First-principles data

Crystal, Space group, Case, Functional, Remark, Result
Al₃Sc, No. 221, "O trapped at a vacancy of Al, O coordinated by 3 Al and 2 Sc", DFT-r2SCAN, -, "O LVM energy (lowest of 3 modes, fixed host) 35 meV; intermediate ħω of the three localized O modes in a rigid host lattice 44 meV; highest O vibrational frequency ħω in the rigid-lattice approximation 54 meV"
AlNi, No. 221, "O at an interstitial site, preferred site before zero-point correction, O with 2 Al and 2 Ni as neighbors", DFT-r2SCAN, -, "O LVM energy (lowest of 3 modes, fixed host) 45 meV; intermediate ħω of the three localized O modes in a rigid host lattice 62 meV; highest O vibrational frequency ħω in the rigid-lattice approximation 82 meV"
W, No. 223, "interstitial O diffusion, highest-energy TS for 3D migration, O neighbors: 5 W", DFT-r2SCAN, -, lower local-mode energy ħω_⊥ of oxygen transverse to the path (frozen host) 74 meV; vibrational quantum of O for the higher of two modes orthogonal to the reaction coordinate (rigid host) 97 meV
Ni2Al3, P-3m1, "O trapped at a vacancy of Al, the lowest of the inequivalent Al sites, O next to 3 Al, one Ni atom moved from its own site to a site of Al", DFT-r2SCAN, -, "O LVM energy (lowest of 3 modes, fixed host) 30 meV; intermediate ħω of the three localized O modes in a rigid host lattice 56 meV; highest O vibrational frequency ħω in the rigid-lattice approximation 69 meV"
Zr, No. 194, "interstitial O diffusion, highest-energy TS for 3D migration, O neighbors: 3 Zr", DFT-r2SCAN, -, lower local-mode energy ħω_⊥ of oxygen transverse to the path (frozen host) 61 meV; vibrational quantum of O for the higher of two modes orthogonal to the reaction coordinate (rigid host) 67 meV
Ru2Al3, I4/mmm, "O migration by the interstitial mechanism, at the highest saddle for diffusion in three dimensions, O next to 3 Al and 2 Ru", DFT-r2SCAN, -, lower local-mode energy ħω_⊥ of oxygen transverse to the path (frozen host) 67 meV; vibrational quantum of O for the higher of two modes orthogonal to the reaction coordinate (rigid host) 90 meV
IrSi, No. 62, "O at an interstitial site, additional low-energy O_i geometry, neighbours Si ×2 and Ir ×1, nearest pristine-lattice Si site at 1.39 Å", DFT-r2SCAN, -, "O LVM energy (lowest of 3 modes, fixed host) 34 meV; intermediate ħω of the three localized O modes in a rigid host lattice 82 meV; highest O vibrational frequency ħω in the rigid-lattice approximation 98 meV"
Ni₂Si, No. 62, "interstitial O diffusion, at the highest-energy transition state for diffusion along [010], O coordinated by 1 Si and 2 Ni", DFT-r2SCAN, -, lower local-mode energy ħω_⊥ of oxygen transverse to the path (frozen host) 52 meV; vibrational quantum of O for the higher of two modes orthogonal to the reaction coordinate (rigid host) 86 meV
Au, Fm-3m, "O migration by the interstitial mechanism, at the highest saddle for diffusion in three dimensions, O next to 6 Au", DFT-r2SCAN, -, lower local-mode energy ħω_⊥ of oxygen transverse to the path (frozen host) 44 meV; vibrational quantum of O for the higher of two modes orthogonal to the reaction coordinate (rigid host) 44 meV
TiSi2, Fddd, "O trapped at a vacancy of Si, O next to 1 Si and 2 Ti", DFT-r2SCAN, -, "O LVM energy (lowest of 3 modes, fixed host) 33 meV; intermediate ħω of the three localized O modes in a rigid host lattice 56 meV; highest O vibrational frequency ħω in the rigid-lattice approximation 70 meV"
Ni₃Si, No. 221, "O trapped at a vacancy of Si, O adjacent to 4 Ni", DFT-r2SCAN, -, "O LVM energy (lowest of 3 modes, fixed host) 41 meV; intermediate ħω of the three localized O modes in a rigid host lattice 46 meV; highest O vibrational frequency ħω in the rigid-lattice approximation 46 meV"
AlTi, No. 123, "O trapped at a vacancy of Al, O coordinated by 1 Al and 4 Ti, one Ti displaced from its lattice site onto the Al sublattice", DFT-r2SCAN, "run without spin, though r2SCAN would give the crystal moments", "O LVM energy (lowest of 3 modes, fixed host) 44 meV; intermediate ħω of the three localized O modes in a rigid host lattice 55 meV; highest O vibrational frequency ħω in the rigid-lattice approximation 58 meV"